First-principles data

At the revPBE level, a (110) slab of silver (Ag) (Fm-3m) (4.2 Å film) (remark: doubtful) shows a density of states within about 0.2 eV of the Fermi energy of 0.309 states/eV per atom.